First-principles data

ωB97M-V//r2SCAN+rVV10 predicts that the reaction Ru(acac)2(CO)2 → Ru(acac)2(CO)* + CO (Ru(acac)2(CO)2 = bis(acetylacetonato)dicarbonylruthenium) on SiOCH, modeled as methylated amorphous SiO<sub>2</sub> with 2.8 Si-CH<sub>3</sub> and 1.4 OH per nm² (A = 1.45 nm² per cell) (remark: r2SCAN+rVV10 missed its lab check on barriers; one patch of a glass that a learned potential made; the slab may have a lower form) has an activation barrier relative to the adsorbed state of 1.44 eV and a ΔE‡ relative to the separated reactants of 0.27 eV.
HSE06-D3(BJ)//r2SCAN+rVV10 gives the etch step I(g) → I (on the site's own Ge), with the surface's Ge-I parted (the first reaction of I• near the Ge-Si back bond of (*Si)GeI3) on Si(111) covered by 1 ML H (one per top Si atom) (surface area of 1.15 nm² per cell) (remark: this method missed its lab check on barriers; a barrierless path may exist; another bond may react more easily; its electronic state is in doubt; semilocal DFT tends to lower or remove radicals' barriers) an E<sub>a</sub> from the adsorbed state of 0.98 eV and a reverse barrier of 1.01 eV.
rev-vdW-DF2//r2SCAN+rVV10 predicts that the etch step *Al + *OH + HF(g) → *Al-F + H2O(g) (HF turning OH into H2O) on AlN(10-10) with all top-layer Al and N atoms singly terminated by OH and H, respectively (simulation cell of 0.93 nm²) (remark: not checked against measurements; the surface is metastable, as it has a lower form) has an E<sub>a</sub> (from the adsorbed state) of 0.30 eV, a saddle-point energy relative to the separated-reactant asymptote of -0.44 eV, a backward barrier from the surface-bound products of 0.36 eV and an overall barrier height (greatest energy of any state above any preceding one, desorption steps included) of 0.39 eV.
r2SCAN+rVV10 predicts that the reaction O-H* + InMe3 → O-InMe2* + CH4 (first ligand exchange) on hydroxylated MgO(111), with 13.1 bridging OH per nm² (in-plane supercell area of 0.91 nm²) (remark: this method missed its lab check on barriers) has an activation energy E<sub>a</sub> measured from the adsorbed state of 0.82 eV, a saddle-point energy relative to the reactant asymptote of -0.34 eV, a backward activation energy from the adsorbed product complex of 1.30 eV and an overall kinetic barrier (largest E<sub>later</sub> − E<sub>earlier</sub> over all pairs of states, counting desorption) of 0.82 eV.
r2SCAN+rVV10 predicts that the reaction H* + H* → H2(g) (recombinative desorption) at neighbouring atoms of two dimers in one row (Ge-H and Ge-H) on H-covered Si(001)-2×1, with its top two layers of Ge (2.36 nm² cell) (remark: this method missed its lab check on barriers) has an activation energy of 1.69 eV, a backward barrier from the adsorbed products of 0.01 eV and an overall kinetic barrier for reaction and desorption (largest cumulative climb between any state and a later one) of 1.72 eV.
r2SCAN+rVV10 gives the etch step CHF3(g) → CF2 (near the surface, with no covalent bond to it) + F (on 1 Hf) + H (on 1 O) (CHF3 breaking its C-F bond) on amorphous HfO<sub>2</sub> with an unpassivated surface (surface area of 1.19 nm² per cell) (remark: not checked against measurements; one patch of a glass that a learned potential made) an E<sub>a</sub> from the adsorbed state of 0.56 eV, a saddle-point energy relative to the separated reactants of -0.31 eV and a reverse barrier of 0.24 eV.
HSE06-D3(BJ)//r2SCAN+rVV10 with a CCSD(T) cluster correction gives the etch step (*N)3Si(NH2) + HF(g) → (*N)3SiF + NH3(g) (HF replacing NH2, with a neighbouring group of the surface as the proton's relay) on β-Si<sub>3</sub>N<sub>4</sub>(10-10) surface with 4.5 NH<sub>2</sub> groups and 4.5 NH groups per nm² (simulation cell of 1.32 nm²) (remark: r2SCAN+rVV10 missed its lab check on barriers; a higher saddle may lie on the way; the saddle covers only part of the step) an E<sub>a</sub> (from the adsorbed state) of 0.68 eV, a saddle-point energy relative to the separated-reactant asymptote of -0.01 eV and a backward barrier from the surface-bound products of 1.41 eV.
ωB97M-V//r2SCAN+rVV10 gives the reaction SiH2Cl* → SiH* + HCl(g) (elimination from an adsorbed fragment; the group's Cl leaves with one of its own H atoms) at the two atoms of one dimer (Ge-SiH2Cl and Ge-H) on otherwise H-passivated Ge(001)-2×1 surface (A = 2.56 nm² per surface cell) (remark: not checked against measurements) an activation energy from the start of the reaction path of 3.24 eV and a backward barrier from the adsorbed products of 0.63 eV.
ωB97M-V//r2SCAN+rVV10 predicts that the reaction C2F3O2* + H2 → CF3COOH + H* at a full inhibitor layer of CF3COOH (bound by CF3COOH + OH* → C2O2F3* + H2O; 3.6 per nm²) on amorphous Al<sub>2</sub>O<sub>3</sub> with 7.2×10¹⁴ OH/cm² (A = 1.11 nm² per cell) (remark: r2SCAN+rVV10 missed its lab check on layers' densities and losses; one patch of a glass that a learned potential made; the slab has a lower form) has an activation barrier relative to the adsorbed state of 2.04 eV, a ΔE‡ relative to the separated reactants of 1.87 eV, a reaction energy to the adsorbed products, relative to the separated reactants of 1.20 eV, a net reaction energy with reactants and products at infinite separation of 2.05 eV and a desorption energy of the gaseous by-product of 0.86 eV.